DFT results

With HSE06 on r2SCAN geometries, we obtain for an In atom (bonded to 5 O at 2.01 to 2.36 Å) in amorphous InGaZnO4 (defect-free, quenched sample 4) (remark: such values missed their lab check, which had only other elements; a learned potential made the glass) a ¹¹⁵In nuclear quadrupole coupling constant (C_Q) of -269 MHz.